DFT results

With DFT (r2SCAN), we obtain for a (001)-oriented surface of AgIn5Se8 in P-42m, #111 (remark: may be polar) an E_surf of 0.31 J m-2.

Calculations on a (01-18)-oriented surface of ZrTi3N3 in R3m, #160 with DFT (r2SCAN) yield an E_surf of 1.65 J m-2.

With r2SCAN+rVV10, we obtain for a (110)-oriented surface of CdGeN2 in Pna21, #33 an E_surf of 1.76 J m-2.

With DFT (r2SCAN), we obtain for a (111)-oriented surface of fluorite-type PtSn2 in Fm-3m, #225 an E_surf of 0.56 J m-2.